Computed values

Task: estimate the HSE06+D3(BJ) result for NbMo3S4Se2Te2 in P3m1.
Answer: formation energy from the elements -0.83 eV per atom

Q: What does LDA+SOC give for NbCu2 in I4/mmm (remark: doubtful: it includes the strain energy of another functional's geometry)?
A: The formation energy from the elements is 0.08 eV per atom.

Task: estimate the AM05 result for Sc2AgP2O in C2/m (remark: doubtful: it includes the strain energy of another functional's geometry).
Answer: formation energy from the elements -1.59 eV per atom

Task: estimate the r2SCAN result for NaSr2NSe in P4/mmm.
Answer: formation energy from the elements -1.14 eV per atom

Task: estimate the vdW-DF result for BaIrZn3 in No. 107 (remark: doubtful: it includes the strain energy of another functional's geometry).
Answer: formation energy from the elements -0.28 eV per atom

Task: estimate the HSE06 result for ScCu4In in No. 216 (remark: doubtful: it includes the strain energy of another functional's geometry).
Answer: formation energy from the elements -0.31 eV per atom

Q: What does HSE06 give for Cs3Ga3SbAs2H3 in No. 146?
A: The formation energy from the elements is -0.41 eV per atom.

Task: estimate the MACE-MPA-0 (machine-learned potential) result for Ag2AsGaO4 in No. 164.
Answer: formation energy from the elements -0.99 eV per atom